Calculated properties

With DFT (PBEsol), we obtain for RuNiGe4 in R-3m, #166 (+3% biaxial strain in the (11-20) plane, other dimensions held) an average nearest-neighbor distance ⟨d_NN⟩ of 2.521 Å, a minimum first-shell distance around Ni of 2.514 Å and a distance from nickel to the furthest atom in its first coordination sphere of 2.550 Å. Calculations on Fe7Ni in C2/m, #12 (+1% biaxial strain in the (001) plane) with EAM (force field) yield a strain energy per atom of 3.008 meV/atom and a direction-averaged in-plane stress σ_ip (positive for tension) of 4.123 GPa. Calculations on GeSe in P63/mmc, #194 with DFT-LDA yield a density of electronic states g(E) within roughly 0.2 eV on either side of the Fermi level of 0.149 states/eV per atom, a Voigt–Reuss–Hill shear modulus of 32.71 GPa, a modulus of elasticity (Hill average) of 83.96 GPa, a Poisson's ratio (Hill) of 0.283, a longitudinal sound speed in the polycrystalline material of 4.358 km/s and a polycrystalline transverse sound velocity of 2.396 km/s. With rev-vdW-DF2, we obtain for SnPt2S6 in P-31m (+1% biaxial strain in the (0001) plane) a mean atomic volume of 21.0 Å³ per atom. With PET-OMAD-S (machine-learned potential), we obtain for SnReTe4 in P2/m, #10 (remark: doubtful: it relaxed to a cell whose proportions differ from the given one's by over 8%) a mean atomic volume of 27.6 Å³ per atom. With HSE06 hybrid DFT, we obtain for a sheet of Hf2TiSnS8 a theoretical E_g of 1.35 eV. With DFT (PBEsol), we obtain for BaCaTi2O6 in Fm-3m, #225 an average electron effective mass of 0.54 m₀. With DFT (PBEsol), we obtain for In2GaAlO6 in R3, #146 (+3% uniaxial strain along [11-20]) an average transverse strain of -0.881 %.